First-principles data

r²SCAN+rVV10 run on ScNi2Au (space group P4/mmm), neutral Au-on-Ni antisite, 32-atom cell finished: near-Fermi-level density of states (DOS, window half-width ≈ 0.4 eV) = 0.421 states/eV per atom